DFT results

DFT-r2SCAN run on Al3Ir2Rh (P4/mmm, No. 123) finished: electrical resistivity at 300 K = 5.2 micro-ohm cm
DFT-HSE06 run on S3Sb4SeTe4 (P1, No. 1) (remark: doubtful: the cells may differ in a second way, such as a distortion that only some of them made, so their differences needn't come from the stated change) finished: calculated VBM–CBM gap = 1.32 eV
DFT-HSE06 run on Hf2Ti2C3 (I4/mmm), on the lattice of Hf2Mo2C3 finished: calculated VBM–CBM gap = 0.00 eV
DFT-PBEsol run on InO12Sc7 (Pm, No. 6) (remark: doubtful) finished: orientationally averaged effective hole mass (harmonic average) = 1.059 m_0
DFT-PBEsol run on K3RbMgAs2 (R3m) finished: softest optical mode frequency at q = 0 (negative if unstable) = 36.47 1/cm
DFT-PBEsol run on Cr3ReFe2Al2 (Fmmm) finished: bulk elastic modulus = 250 GPa
PBEsol+SOC run on SSc4Se3 (Pm-3m, No. 221) (remark: doubtful: the k-mesh, or the interpolation on it, may be too coarse) finished: density of states within about 0.2 eV of the Fermi energy = 0.588 states/eV per atom
DFT-PBEsol run on GeMg4O8Si (P3m1, No. 156) finished: static ε_r = 8.3
DFT-HSE06 run on Mg3ZnO4 (C2/m) finished: calculated VBM–CBM gap = 5.14 eV
MACE-MPA-0 (machine-learned potential) run on Ge2Ni6Si (P-62m, No. 189) finished: bulk elastic modulus = 180 GPa
vdW-DF-C09 run on LaLiS2 (R3m, No. 160) finished: softest optical mode frequency at q = 0 (negative if unstable) = 114.4 1/cm
rVV10 run on Hf2S8TiZr (Pm, No. 6) (remark: doubtful) finished: effective mass of electrons = 0.63 m_0
optB86b-vdW run on Al2Ir (Pmmm, No. 47) finished: density of states within about 0.2 eV of the Fermi energy = 0.323 states/eV per atom
vdW-DF2 run on WVN2 (P-6) finished: density of states within about 0.4 eV of the Fermi energy = 0.579 states/eV per atom
DFT-PBEsol run on Na3VS2Se2 (Cmm2) finished: ε_∞ (isotropic average) = 2.532, directionally averaged long-wavelength refractive index = 1.591
DFT-r2SCAN run on Al2GaP3 (Imm2, No. 44), under uniaxial strain of +2% in the [100] direction, other dimensions fixed finished: average distance from each atom to its closest neighbor = 2.375 angstrom, shortest Al–neighbor distance in the first coordination shell = 2.374 angstrom, distance from aluminum to the furthest atom in its first coordination sphere = 2.389 angstrom